When VOF (rutile, P42/mnm) is measured, the density is 4.41 g/cm³ (X-ray density, X-ray cell). r²SCAN+U predicts that monoclinic VOF (P2_1/c) has a distance to the convex hull of 39 meV per atom and a ρ_calc of 4.34 g/cm^3.
hybrid DFT (HSE06) predicts that monoclinic Na3LaU2S6 (C2/m) has a calculated bandgap energy of 0.58 eV.